First-principles data

We ran scalar-relativistic r2SCAN on the isolated neutral Ca–Cu diatomic system (for the lowest state found, signed by the polarity of the copper end) and found that its dipole moment μ at an interatomic distance of 0.2 Å is 1.01 D, its dipole moment μ at an interatomic distance of 0.25 Å is 1.14 D, its dipole moment μ at an interatomic distance of 0.3 Å is 0.87 D, its dipole moment μ at an interatomic distance of 0.35 Å is -0.44 D, its dipole moment μ at an interatomic distance of 0.4 Å is -3.51 D and its dipole moment μ at an interatomic distance of 0.45 Å is -4.36 D.

When gaseous ZrCl2(NEt2) (name: dichloro(diethylamido)zirconium) is calculated with ωB97M-V without VV10//ωB97X-D3(BJ), the permanent electric dipole moment is 4.12 D.

When the isolated neutral Ge–As diatomic system (for the lowest state found, signed by the polarity of the arsenic end) is calculated with scalar-relativistic r2SCAN, the dipole moment μ at an interatomic distance of 2 Å is -1.00 D.

When an isolated pair of neutral Br and I atoms (lowest electronic state found, positive if the I end is positive) is calculated with scalar-relativistic r2SCAN, the dipole moment μ at an interatomic distance of 0.7 Å is -2.07 D, the dipole moment μ at an interatomic distance of 0.8 Å is -1.68 D, the dipole moment μ at an interatomic distance of 0.9 Å is -1.40 D, the dipole moment μ at an interatomic distance of 1 Å is -1.39 D, the dipole moment μ at an interatomic distance of 1.1 Å is -1.51 D and the dipole moment μ at an interatomic distance of 1.2 Å is -1.59 D.

We ran scalar-relativistic r2SCAN on an isolated pair of neutral F and W atoms (lowest electronic state found, positive if the W end is positive) and found that its dipole moment μ at an interatomic distance of 1.1 Å is -2.66 D, its dipole moment μ at an interatomic distance of 1.2 Å is -1.89 D, its dipole moment μ at an interatomic distance of 1.3 Å is -1.25 D, its dipole moment μ at an interatomic distance of 1.4 Å is -0.69 D, its dipole moment μ at an interatomic distance of 1.5 Å is -0.48 D and its dipole moment μ at an interatomic distance of 1.6 Å is -0.04 D.

We ran ωB97X-D3(BJ) on gaseous Si(CH3)2(N(CH3)2)(OCH3) and found that its magnitude of the dipole moment is 1.32 D.

When gaseous GaBr3(NHMe2) (name: tribromo(dimethylamine)gallium) is calculated with ωB97M-V without VV10//ωB97X-D3(BJ), the permanent electric dipole moment is 6.37 D.

We ran PBE0-D3(BJ) on gaseous TiCl4(PH3) and found that its total dipole moment is 4.15 D, its HOMO level is -8.24 eV, its calculated frontier orbital energy gap is 4.77 eV, its zero-point vibrational energy is 85.8 kJ/mol, its standard molar entropy at 298 K is 426 J/(mol K) and its calculated harmonic wavenumber of the strongest IR absorption band is 471 cm⁻¹.

We ran rev-vdW-DF2 on gaseous Al(C8H20N3)H2 (C8H20N3 has SMILES CN(C)CC[N-]CCN(C)C) (from the crystal with space group Pbcn, 4 formula units per primitive cell) and found that its dipole moment magnitude is 1.16 D and its average length of the Al–N bonds is 2.072 angstrom.

When gaseous Si(O)MeF (name: fluoro(methyl)oxosilicon) is calculated with ωB97M-V without VV10//ωB97X-D3(BJ), the permanent electric dipole moment is 4.44 D.

We ran ωB97M-V without VV10//ωB97X-D3(BJ) on gaseous HfCp(NMe2) (name: (cyclopentadienyl)(dimethylamido)hafnium) (remark: spin-contaminated) and found that its permanent electric dipole moment is 0.46 D.

We ran PBE0-D3(BJ) on gaseous GeCl3(SH) and found that its total dipole moment is 1.44 D, its HOMO level is -8.39 eV, its calculated frontier orbital energy gap is 6.12 eV, its zero-point vibrational energy is 36.1 kJ/mol, its standard molar entropy at 298 K is 383 J/(mol K) and its calculated harmonic wavenumber of the strongest IR absorption band is 441 cm⁻¹.

We ran ωB97X-D3(BJ) on gaseous Ir(cyclo[C(CHCH3)CHCHCHCH])(chd) (chd: 1,3-cyclohexadiene) and found that its magnitude of the dipole moment is 0.80 D.

When gaseous Fe(allyl)2 (name: bis(allyl)iron) is calculated with ωB97M-V without VV10//ωB97X-D3(BJ), the permanent electric dipole moment is 0.66 D.

When gaseous Mo(O)HBr2 is calculated with PBE0-D3(BJ), the total dipole moment is 0.61 D, the HOMO level is -7.30 eV, the calculated frontier orbital energy gap is 3.73 eV, the zero-point vibrational energy is 31.0 kJ/mol, the standard molar entropy at 298 K is 363 J/(mol K) and the calculated harmonic wavenumber of the strongest IR absorption band is 1084 cm⁻¹.

We ran scalar-relativistic r2SCAN on the isolated neutral Mg–Xe diatomic system (for the lowest state found, signed by the polarity of the xenon end) and found that its dipole moment μ at an interatomic distance of 0.5 Å is -0.09 D, its dipole moment μ at an interatomic distance of 0.6 Å is 2.40 D, its dipole moment μ at an interatomic distance of 0.7 Å is 5.04 D, its dipole moment μ at an interatomic distance of 0.8 Å is 5.55 D, its dipole moment μ at an interatomic distance of 0.9 Å is 5.36 D and its dipole moment μ at an interatomic distance of 1 Å is 5.09 D.

We ran rev-vdW-DF2 on gaseous CuC10H20N2Se4, the monomer of Cu2(C5H10NSe2)4 (C5H10NSe2 has SMILES CCN(CC)C(=[Se])[Se-]) (from the crystal with space group P21/c, 2 formula units per primitive cell) and found that its dipole moment magnitude is 0.11 D.

We ran PBE0-D3(BJ) on gaseous Ga(iBu)3 and found that its total dipole moment is 0.27 D, its HOMO level is -6.82 eV, its calculated frontier orbital energy gap is 6.34 eV, its zero-point vibrational energy is 954.0 kJ/mol, its standard molar entropy at 298 K is 578 J/(mol K) and its calculated harmonic wavenumber of the strongest IR absorption band is 3112 cm⁻¹.

We ran ωB97X-D3(BJ) on gaseous W(CO)5 and found that its magnitude of the dipole moment is 3.02 D.

When the isolated neutral N–La diatomic system (for the lowest state found, signed by the polarity of the lanthanum end) is calculated with scalar-relativistic r2SCAN, the dipole moment μ at an interatomic distance of 0.5 Å is 1.75 D, the dipole moment μ at an interatomic distance of 0.6 Å is 3.22 D, the dipole moment μ at an interatomic distance of 0.7 Å is 3.25 D, the dipole moment μ at an interatomic distance of 0.8 Å is 1.46 D, the dipole moment μ at an interatomic distance of 0.9 Å is 2.29 D and the dipole moment μ at an interatomic distance of 1 Å is 2.58 D.

We ran ωB97M-V without VV10//ωB97X-D3(BJ) on gaseous Fe(OAc)2 (name: bis(acetato)iron) and found that its permanent electric dipole moment is 0.09 D.

When the isolated neutral Sn–Ir diatomic system (for the lowest state found, signed by the polarity of the iridium end) is calculated with scalar-relativistic r2SCAN, the dipole moment μ at an interatomic distance of 0.4 Å is 1.94 D, the dipole moment μ at an interatomic distance of 0.45 Å is 1.26 D, the dipole moment μ at an interatomic distance of 0.5 Å is -1.46 D, the dipole moment μ at an interatomic distance of 0.6 Å is 0.43 D, the dipole moment μ at an interatomic distance of 0.7 Å is -2.20 D and the dipole moment μ at an interatomic distance of 0.8 Å is -1.76 D.

When gaseous Hf(SiH2I)I3 is calculated with ωB97X-D3(BJ), the magnitude of the dipole moment is 2.58 D.

We ran ωB97M-V without VV10//ωB97X-D3(BJ) on gaseous InCl3(thf) (name: trichloro(tetrahydrofuran)indium) and found that its permanent electric dipole moment is 6.31 D.

We ran PBE0-D3(BJ) on gaseous ZrHCl3 and found that its total dipole moment is 0.15 D, its HOMO level is -9.16 eV, its calculated frontier orbital energy gap is 6.48 eV, its zero-point vibrational energy is 25.2 kJ/mol, its standard molar entropy at 298 K is 346 J/(mol K) and its calculated harmonic wavenumber of the strongest IR absorption band is 504 cm⁻¹.

When an isolated pair of neutral As and Hg atoms (lowest electronic state found, positive if the Hg end is positive) is calculated with scalar-relativistic r2SCAN, the dipole moment μ at an interatomic distance of 0.8 Å is -1.90 D, the dipole moment μ at an interatomic distance of 0.9 Å is -1.26 D, the dipole moment μ at an interatomic distance of 1 Å is -0.35 D, the dipole moment μ at an interatomic distance of 1.1 Å is -0.46 D, the dipole moment μ at an interatomic distance of 1.2 Å is 0.15 D and the dipole moment μ at an interatomic distance of 1.3 Å is 0.62 D.

We ran PBE0-D3(BJ) on gaseous GeH and found that its total dipole moment is 0.19 D, its HOMO level is -5.31 eV, its calculated frontier orbital energy gap is 2.12 eV, its zero-point vibrational energy is 11.3 kJ/mol, its standard molar entropy at 298 K is 206 J/(mol K) and its calculated harmonic wavenumber of the strongest IR absorption band is 1886 cm⁻¹.

When gaseous InCl2Br (name: bromodichloroindium) is calculated with ωB97M-V without VV10//ωB97X-D3(BJ), the permanent electric dipole moment is 0.50 D.

We ran scalar-relativistic r2SCAN on the isolated neutral Nb–Sn diatomic system (for the lowest state found, signed by the polarity of the tin end) and found that its dipole moment μ at an interatomic distance of 1.4 Å is -2.42 D, its dipole moment μ at an interatomic distance of 1.5 Å is -2.43 D, its dipole moment μ at an interatomic distance of 1.6 Å is -2.30 D, its dipole moment μ at an interatomic distance of 1.8 Å is -1.34 D, its dipole moment μ at an interatomic distance of 2 Å is -1.96 D and its dipole moment μ at an interatomic distance of 2.2 Å is -2.40 D.

When gaseous Zn(NHtBu)2 is calculated with PBE0-D3(BJ), the total dipole moment is 0.46 D, the HOMO level is -6.06 eV, the calculated frontier orbital energy gap is 5.60 eV, the zero-point vibrational energy is 722.0 kJ/mol, the standard molar entropy at 298 K is 515 J/(mol K) and the calculated harmonic wavenumber of the strongest IR absorption band is 1258 cm⁻¹.

When gaseous Hf(N(SiH3)2)CpCl2 is calculated with ωB97X-D3(BJ), the magnitude of the dipole moment is 3.34 D.

When the isolated neutral Cd–Hf diatomic system (for the lowest state found, signed by the polarity of the hafnium end) is calculated with scalar-relativistic r2SCAN, the dipole moment μ at an interatomic distance of 1.5 Å is 3.33 D, the dipole moment μ at an interatomic distance of 1.6 Å is 3.16 D, the dipole moment μ at an interatomic distance of 1.8 Å is 2.65 D, the dipole moment μ at an interatomic distance of 2 Å is 2.15 D, the dipole moment μ at an interatomic distance of 2.2 Å is 0.68 D and the dipole moment μ at an interatomic distance of 2.4 Å is 0.45 D.